Q: What does HSE06 give for ScGa3N4 [P-43m] (on the lattice of ScAl3N4)?
A: The theoretical lowest direct band-gap energy E_dir is 4.190 eV.

Task: estimate the r2SCAN result for Sr3Ga3Ge2TaO14 [P321] (+1% equibiaxial strain in (0001)).
Answer: theoretical lowest direct band-gap energy E_dir 4.296 eV

Q: What does SCAN+rVV10 give for Y3FeInS7 [P63]?
A: The theoretical lowest direct band-gap energy E_dir is 1.715 eV.

Task: estimate the TASK result for BaAg2SiS3Se [Cmm2].
Answer: theoretical lowest direct band-gap energy E_dir 2.028 eV